Computed values

CsNa$_2$HSe$_2$ (space group I4mm) by PBE → average volume per atom 28.2 Å^3/atom
RbInO2 (space group R-3m) by r²SCAN+rVV10 → ΔH$_f$ -1.81 eV atom⁻¹
Li$_4$CeSn$_2$ (space group R$\bar{3}$m) by r²SCAN+rVV10 → average volume per atom 22.1 Å^3/atom
Ni$_4$Be$_3$Zn (space group P4/mmm) by r2SCAN → density ρ 7.23 g/cm³, ΔE vs. competing phases 1 meV per atom, cohesion energy 4.35 eV atom⁻¹, N(E$_F$) 0.27 per eV per atom
TlCl$_3$ (space group C2/m) by r2SCAN → electronic contribution to the dielectric constant 3.74
powellite (CaMoO$_4$) by r²SCAN+rVV10 → ΔH$_f$ -2.79 eV atom⁻¹; vs experiment: formation enthalpy = -1546 kJ/mol (tetragonal, 298 K)
Co$_2$AlSi$_2$ (space group P$\bar{3}$m1) by r²SCAN+rVV10 → density ρ 5.58 g/cm³, ΔE vs. competing phases 8 meV per atom, cohesion energy 5.13 eV atom⁻¹, N(E$_F$) 0.28 per eV per atom
SbBr$_3$ (space group R$\bar{3}$) by r²SCAN+rVV10 → ΔH$_f$ -0.65 eV atom⁻¹; vs experiment: SbBr3 (P212121): formation enthalpy = -260 kJ/mol (298 K)
ordered Zr$_{0.5}$Ti$_{0.5}$Te$_2$ (space group P2/m) by r²SCAN+rVV10 → density ρ 6.18 g/cm³, ΔE vs. competing phases 15 meV per atom, cohesion energy 4.41 eV atom⁻¹, N(E$_F$) 0.33 per eV per atom
Rb$_2$LiAlF$_6$ (space group I4/mmm) by r2SCAN (remark: without LO-TO splitting) → highest optical phonon frequency at Γ 606 cm-1
ScGa$_2$AsO$_6$ (space group P$\bar{3}$) by r2SCAN → electronic contribution to the dielectric constant 3.91
Mg6Hg5 (space group Ibam) by r2SCAN → net spin moment 0.00 μB/atom